Computed values

formula & symmetry & theory & electron-phonon coupling strength λ & electron mean free path (EMFP) at 300 K [nm] \\
\hline
CsCl-type CaPd & Pm-3m & r2SCAN & 0.138 & 24.40 \\